r2SCAN run on Ca3SeSi2C (Cmmm) finished: mean Si NN distance = 1.757 Å
r2SCAN run on SnSi3CGe3 (Pm) finished: mean Si NN distance = 2.190 Å, mean Sn NN distance = 2.240 Å